DFT results

C vacancy near the interface of SiO₂ on the (11̄00) face of 4H-SiC, in 4H-SiC at 0.2 Å from interface 1, a (1O, 3Si)-coordinated site by HSE06 hybrid DFT (remark: one site in one model; one charge is only metastable; the defect moves or rebonds away from this site; its rebonding leaves an atom further out short of a bond; not converged with the cell's size; this method missed its lab check) -> vertical level above valence band of 4H-SiC (charge -2 to -1) 3.09 eV, relaxation energy after the vertical transition (charge -2 to -1) 0.66 eV, mass-weighted displacement ΔQ between the charge states (-1/-2) 1.7 amu^½ Å